First-principles data

With r2SCAN+rVV10, we obtain for C$_{11}$H$_{16}$O$_{6}$ in P2$_{1}$ a m$_{e}$* (DOS) of 4.3 m_0, an effective conduction band density of states (300 K) of 2.2e+20 cm^-3, an energy of the next conduction band above the lowest one of 0.20 eV, a m$_{h}$ of 6.5 m_0, an effective hole mass for density of states calculations of 7.4 m_0 and a valence band effective density of states N$_{v}$ at 300 K of 5.1e+20 cm^-3.

With r²SCAN, we obtain for K$_{2}$SiH$_{2}$F$_{4}$ in C2/m a m$_{e}$* (DOS) of 2.4 m_0, an effective conduction band density of states (300 K) of 9.6e+19 cm^-3, an energy of the next conduction band above the lowest one of 0.84 eV, a m$_{h}$ of 5.5 m_0, an effective hole mass for density of states calculations of 7.2 m_0 and a valence band effective density of states N$_{v}$ at 300 K of 4.8e+20 cm^-3.